DFT results

r2SCAN+rVV10 run on O-covered Ru(10-10) at a coverage of 6.5 O atoms/nm², starting from the clean surface, reaction H2O(g) → O(surface) + H2(g), 0.92 nm² cell (remark: this method missed its lab check; r2SCAN+rVV10's magnetism here may be an artefact) finished: mean differential reaction energy over the range from zero to this coverage = -0.38 eV